DFT results

| crystal | symmetry | system | theory | volume [Å³ per atom] |
|---|---|---|---|---|
| orthorhombic BaLuCuS3 | No. 63 | - | GGA-PBEsol | 21.5 |
| monoclinic Sc2CoGaGe | No. 12 | uniaxial strain ∥ [100]: -1.5% | r²SCAN | 16.9 |